First-principles data

We ran r²SCAN on an O atom (neighbours Zn at 1.93 Å (which has 4 O), In at 2.05 Å (4 O), In at 2.21 Å (5 O), In at 2.59 Å (5 O); 3.42 Å from the defect) at an O vacancy holding one H (charge +1; as H on metal; the missing O was bonded to 2 In and 1 Ga; nearest metals In at 2.1 Å, In at 2.2 Å, Ga at 2.9 Å, Zn at 3.8 Å and Zn at 4.1 Å) in low-density amorphous InGaZnO4 (5.53 g/cm³) (remark: such values missed their lab check; a learned potential made the glass) and found that its NQCC C_Q for ¹⁷O is 4.06 MHz and its asymmetry ηQ of the quadrupole coupling tensor is 0.19.

When Zn on the Ru site in cubic RuAl (space group No. 221) is calculated with RPBE (remark: not checked against measurements), the relative formation energy of Zn (most stable site = 0) under extreme Ru-rich conditions, at which a native defect forms at no energy cost is 0.74 eV, the relative formation energy of Zn (most stable site = 0) under extreme Al-rich conditions, at which a native defect forms at no energy cost is 0.00 eV and the formation energy relative to the most stable Zn site, at the midpoint of the chemical potential range is 0.00 eV.

When Au on the Si site in orthorhombic Si2ON2 (space group No. 36) is calculated with r²SCAN, the minimum Au–O interatomic distance in charge state +2 is 1.95 Å, the Δr(Au) from the lattice site, q = +2 is 0.37 Å, the minimum Au–N interatomic distance in charge state 0 is 1.97 Å, the Δr(Au) from the lattice site, q = 0 is 0.46 Å, the minimum Au–N interatomic distance in charge state -1 is 1.97 Å and the Δr(Au) from the lattice site, q = -1 is 0.50 Å.

When the initial uptake of tricarbonyl(trimethylenemethane)ruthenium after the inhibitor acetylacetone (enol) (100 Pa; a full layer wherever it stays) on OH-terminated Cu2O(100) (5.6 bridging groups per nm², a model for native Cu oxide) relative to OH-terminated amorphous SiO2 (4.1 groups per nm²) (precursor at 10 Pa) is calculated with transition-state theory on r2SCAN+rVV10 (no better than guessing on published processes) (remark: this method missed its lab check on sticking probabilities; first steps on ideal surfaces, not a film's selectivity; one patch of a glass that a learned potential made; the limits are for a further step that takes 1 s or no time; the reference surface relaxed to a lower form; the slab has a lower form; this approach missed its lab check on selectivity; uptake on oxidised Cu is rough), the lower limit of the base-10 logarithm of the rate of uptake on oxidised Cu relative to that on SiO2 at 250 °C is -15.8, the lower limit of the base-10 logarithm of the rate of uptake on oxidised Cu relative to that on SiO2 at 350 °C is -13.2, the upper bound of the log10 uptake-rate ratio of oxidised Cu to SiO2 at 250 °C is -14.3 and the upper bound of the log10 uptake-rate ratio of oxidised Cu to SiO2 at 350 °C is -9.9.

We ran ωB97M-V//ωB97X-D3(BJ) on the gas-phase dissociation Ru(chd)(CO)3 → Ru(CO)3 + chd (chd: 1,3-cyclohexadiene) (remark: not checked against measurements) and found that its bond dissociation energy at 0 K is 2.78 eV.

We ran r2SCAN-D4//ωB97X-D3(BJ) on gaseous GeFI3 (name: fluorotriiodogermane) (remark: not checked against measurements; probably a little low, as the bonds to iodine come out too short) and found that its vertical electron affinity is 1.60 eV and its anion vertical electron detachment energy (VEDE) is 3.17 eV.

We ran B2GP-PLYP-D3(BJ)//ωB97X-D3(BJ) on the gas-phase reaction e + IrH(CO)3 → Ir(CO)3 + H⁺ + 2e (remark: not checked against measurements) and found that its 0 K thermochemical limit for the reaction is 16.88 eV.

We ran optB88-vdW//rev-vdW-DF2 on SiF3N(CH3)2* dissociation to N(CH3)2* + SiF3* on TaSi2(10-12)-Si (remark: not checked against measurements) and found that its reaction energy for separately adsorbed reactants and products is -0.61 eV.

We ran r2SCAN-D4//ωB97X-D3(BJ) on the gas-phase dissociative ionization e⁻ + SiH3(StBu) → SiH2(StBu)⁺ + H + 2 e⁻ (remark: not checked against measurements) and found that its 0 K thermochemical limit for the reaction is 10.35 eV.

We ran rev-vdW-DF2 on Al(N(CH3)2)(CH3)2 adsorbed on Mo(321) (remark: this method missed its lab check; some starts fell apart, so it may be short-lived) and found that its adsorbate binding energy (negative = attractive) is -3.02 eV and its formation energy referenced to solid Al and gas-phase CH4, NH3 and H2 is -0.18 eV.

We ran ωB97X-D3(BJ) on the transition state of the gas-phase ligand exchange Ni(CH2CHCH2)Cp + AlCl3 → NiCpCl + Al(CH2CHCH2)Cl2 (singlet path, step 1 of 2) (remark: spin-contaminated) and found that its d(Ni–C) for the bond broken by the reaction is 1.98 Å, its Mayer bond order of the Ni–C bond broken in the reaction is 1.48, its d(Al–Cl) for the bond broken by the reaction is 2.16 Å, its Mayer bond order of the Al–Cl bond broken in the reaction is 0.95, its r_Ni–Cl (bond formed during the reaction) is 2.78 Å and its bond order (Mayer) of the Ni–Cl bond formed on going from reactants to products is 0.20.

When one added water molecule (whole or as two hydroxyls) in amorphous In-Zn oxide (In:Zn = 1:3) (at a site beside a void where it rests at charge 0 as two hydroxyls, with O bonded to Zn at 2.00 Å, Zn at 2.02 Å, Zn at 2.04 Å, and O bonded to In at 2.16 Å, Zn at 2.21 Å, Zn at 2.26 Å, Fermi level at the conduction band minimum, against water vapour) is calculated with HSE06 (remark: a learned potential made the glass; not checked against measurements, and a related check on crystals missed; without dispersion; one site in one model), the defect formation energy, q = 0 is -0.76 eV.

When the aqueous oxidation of the Si-Si bond of SiF-Si at a corner of a ten-atom cage cut from silicon and capped with H, as on a (111) face (a cluster model of silicon) by peracetic acid (3 further explicit waters, etchant at 1 mol/L, multistep oxidation) is calculated with PBE0-D3(BJ)/SMD//B3LYP-D4 (remark: this method missed its lab check), the ΔG of the reactant complex vs. separated reactants (25 °C) is 22.5 kJ mol⁻¹, the ΔG(INT) vs. separated reactants (adduct, 25 °C) is 70.5 kJ mol⁻¹, the ΔG(TS2) vs. separated reactants (Si–O formation, Si–Si and O–O scission, H transfer, 25 °C) is 74.7 kJ mol⁻¹ and the product-complex free energy at 25 °C, referenced to the free reactants is -453.8 kJ mol⁻¹.

When H(i) migration in cubic RuSi (space group No. 221) is calculated with r²SCAN (remark: not checked against measurements), the Em (3D diffusion, without ZPE) is 0.17 eV and the activation barrier for 3D migration including zero-point vibrational energy is 0.11 eV.

When gaseous Hf(tBu)(OMe)3 (name: (tert-butyl)trimethoxohafnium) is calculated with binary-encounter-Bethe (BEB) theory on Hartree-Fock orbitals with an ωB97M-V threshold (remark: not checked against measurements; Hartree-Fock's electronic state may differ from DFT's), the electron-impact total ionization cross section (TICS) at 50 eV is 25.5 Å², the electron-impact total ionization cross section (TICS) at 70 eV is 27.6 Å², the electron-impact total ionization cross section (TICS) at 100 eV is 27.3 Å², the electron-impact total ionization cross section (TICS) at 200 eV is 22.1 Å², the electron-impact total ionization cross section (TICS) at 500 eV is 13.2 Å² and the electron-impact total ionization cross section (TICS) at 1000 eV is 8.07 Å².

We ran PBEsol ΔSCF on r2SCAN+rVV10 geometries on a surface Al atom (bonded to 9 Al, and to N of the adsorbate; 0.1 Å above the adsorbate-free surface's top heavy atom; one of 3 alike) beside adsorbed atomic N on uncovered (111) face of aluminum (coverage 0.91 per nm²) (remark: its lab check passed, but had no case like this) and found that its Fermi-referenced Al 2p3/2 XPS binding energy calibrated to a single measured peak is 72.75 eV and its Al 2p3/2 core-level shift with respect to the substrate line is 0.11 eV.

When a Ga atom (bonded to 4 O at 1.83 to 1.91 Å) in a-GaZnO (Ga:Zn = 2:1) (defect-free, quenched sample 1) is calculated with HSE06 on r2SCAN geometries (remark: such values missed their lab check; a learned potential made the glass), the ⁷¹Ga QCC (C_Q) is -9.9 MHz.

When the 180° ferroelectric domain wall parallel to (010) in the polar orthorhombic (Pca2_1) phase of ZrO2 (with the tetragonal pattern kept and the polar layers shifted by half a cell, strained across the polar axis by +3% along a and 0% along b) is calculated with LDA on r2SCAN+rVV10 geometries (remark: not checked against measurements), the domain-wall energy is 310 mJ/m² and the rigid-wall hopping barrier for one step, O staying in its cation tetrahedron is 54.5 mJ/m².

When a neutral Ge atom on Al's site in clean (11-20) AlN (1.07 nm² cell) is calculated with r2SCAN+rVV10 (remark: the reference has a trapped carrier, so it depends on that one's depth), the mean length of the Ge atom's bonds to the host (in the top atomic layer) is 1.90 Å, the mean length of the Ge atom's bonds to the host (in the second atomic layer) is 1.88 Å, the mean length of the Ge atom's bonds to the host (in the third atomic layer) is 1.88 Å, the mean length of the Ge atom's bonds to the host (in the fourth atomic layer) is 1.88 Å and the mean length of the Ge atom's bonds to the host (in the fifth atomic layer) is 1.88 Å.

We ran HSE06 on polar orthorhombic HfO2 (space group Pca2_1) with 12.5% of the cations replaced by Lu and 12.5% by Ta (stress-free, one quasi-random Hf24Lu4Ta4O64 cell, single domain, axis 1 the long one and 3 along the polarization as counted from fluorite) (remark: not checked against measurements) and found that its 33 component of the piezoelectric strain tensor d is -1.7 pm/V, its 31 component of the piezoelectric strain tensor d is -5.4 pm/V, its 32 component of the piezoelectric strain tensor d is -1.4 pm/V, its 15 component of the piezoelectric strain tensor d is -4.3 pm/V, its 24 component of the piezoelectric strain tensor d is 6.1 pm/V and its effective thin-film piezoelectric constant d33,f, clamped in plane, along c is -3.45 pm/V.

When an isolated system of one neutral yttrium atom and one neutral indium atom (lowest electronic state found, relative to the separate atoms) is calculated with scalar-relativistic r2SCAN (remark: not checked against measurements), the interatomic potential energy U(r) at r = 0.3 Å is 11224.1 eV, the interatomic potential energy U(r) at r = 0.35 Å is 7703.4 eV, the interatomic potential energy U(r) at r = 0.4 Å is 5352.6 eV, the interatomic potential energy U(r) at r = 0.45 Å is 3789.2 eV, the interatomic potential energy U(r) at r = 0.5 Å is 2775.2 eV and the interatomic potential energy U(r) at r = 0.6 Å is 1598.8 eV.

When L10 PtZn (space group No. 123) is calculated with r2SCAN + Boltzmann transport (remark: this method missed its lab check), the phonon-limited electrical resistivity along a at 673 K is 8.42 micro-ohm cm, the electron-phonon resistivity at 673 K along [001] is 5.65 micro-ohm cm and the average electrical resistivity over crystal directions at 673 K, phonon scattering only is 7.24 micro-ohm cm.

We ran r2SCAN+rVV10 on an unsupported ultrathin film of rutile-phase SnO2 (P42/mnm) consisting of 7 cation planes parallel to (001) (bare) (remark: not checked against measurements) and found that its effective coordination number in cation layer 1 from the surface, averaged over both faces is 4.0, its effective coordination number in cation layer 2 from the surface, averaged over both faces is 5.9, its effective coordination number in cation layer 3 from the surface, averaged over both faces is 6.0 and its effective coordination number in cation layer 4 from the surface, averaged over both faces is 6.0.

When Ti(OMe)4 adsorbed on fluorinated monoclinic HfO2(-111), with 18.3 F per nm² (coverage 0.76 per nm², intact) is calculated with ωB97M-V//r2SCAN+rVV10 (remark: not checked against measurements; counts from the monomer, though the vapour can be largely dimers; the surface is metastable, as it has a lower form; a bond of the surface opens), the electronic adsorption energy ΔE_ads, exothermic negative is -2.46 eV.